DFT results

PBEsol on HSE06 geometries gives Ru on Sn's site in rutile SnO2 [P42/mnm] (charge +1, spin 3/2, about D2h symmetry, nucleus: Sn with 6 O at 2.06 to 2.13 Å, 3.74 Å from the atom with the most spin, mean of 4 alike) (remark: the isotropic part lacks core polarization) an a_iso(¹¹⁹Sn) of -12.4 MHz and an A_dip(¹¹⁹Sn) (A∥ = A_iso + 2A_dip) of -1.42 MHz.